Calculated properties

r2SCAN+rVV10 run on MoO2Cl2/θ-TaN(0001), bare Ta termination, adsorbed without dissociation, 1.12/nm² (remark: partly dissociated, with a bond stretched by over 18%; the surface is metastable, as it has a lower form; at best metastable, as a reacted form is lower in r2SCAN+rVV10) finished: shortest bond from adsorbate Cl to surface Ta = 2.52 Å, shortest bond from adsorbate Mo to surface Ta = 2.57 Å, shortest bond from adsorbate O to surface Ta = 2.02 Å, largest change in d(Mo–Cl) from the free to the adsorbed molecule = 0.588 Å, largest change in d(Mo–O) from the free to the adsorbed molecule = 0.153 Å